DFT results

compound; functional; valence offset (film less substrate) [eV]; conduction offset (film less substrate) [eV]
trigonal AlPO4(0001)/rhombohedral CaPtF6(01-12) heterojunction; r2SCAN+rVV10 with HSE06 band edges; -0.142; 3.05
P63/mmc InSe(0001) on F-43m GaAs(111)B; r2SCAN+rVV10 with HSE06 band edges; -1.38; -1.57